First-principles data

[HSE06 ΔSCF on r²SCAN geometries] amorphous Ga-Zn-O with Ga:Zn = 1:1, O atom (of a hydroxyl; neighbours Ga at 1.93 Å (which has 5 O), Zn at 2.02 Å (5 O), Zn at 2.14 Å (4 O); H at 0.983 Å; 0.98 Å from the defect) at interstitial H (charge +1; as a hydroxyl; nearest metals Zn at 2.3 Å, Ga at 2.6 Å, Ga at 2.6 Å, Zn at 2.6 Å and Zn at 2.7 Å) (remark: a learned potential made the glass; without the cell's charged background, about 0.2 eV higher per unit of positive charge): core-level O 1s binding-energy shift (relative to its element's mean in the defect-free film) = 1.16 eV
[r²SCAN ΔSCF on HSE06 geometries] amorphous Al2O3 capped with amorphous ZrO2, O atom (bonded to 1 Al at 1.96 Å and 2 Zr at 1.99 to 2.13 Å; 2.3 Å from the defect's centre; 0.9 Å into the amorphous ZrO2 from the interface) at an O vacancy (charge 0; 1.1 Å into the amorphous Al2O3 from the interface) in a stack (remark: atoms' shifts narrowly missed their lab check; one small model of the interface): core-level O 1s binding-energy shift (relative to the same atom without the defect) = 0.14 eV
[r²SCAN ΔSCF] amorphous In-Zn-O with In:Zn = 2:1, O atom (of a hydroxyl; neighbours In at 2.13 Å (which has 5 O), Zn at 2.25 Å (4 O), In at 2.28 Å (6 O); H at 1.018 Å; 1.02 Å from the defect) at interstitial H (charge +1; as a hydroxyl; nearest metals In at 2.5 Å, In at 2.6 Å, Zn at 2.7 Å, In at 2.8 Å and Zn at 2.9 Å) (remark: a learned potential made the glass; without the cell's charged background, about 0.2 eV higher per unit of positive charge): core-level O 1s binding-energy shift (relative to its element's mean in the defect-free film) = 1.41 eV
[HSE06 ΔSCF on r²SCAN+rVV10 geometries] fluorinated (001)-oriented m-HfO2 slab with 7.6 bridge-bonded F atoms per nm², O atom (bonded to H and C, and to Hf of the surface; donating an H bond to O) of intact adsorbed iPrOH, at a coverage of 0.95/nm² (remark: not checked against measurements; one of several forms of this termination; the surface is metastable, as it has a lower form): core-level O 1s binding-energy shift (relative to O bonded to H and C in gaseous iPrOH) = 0.42 eV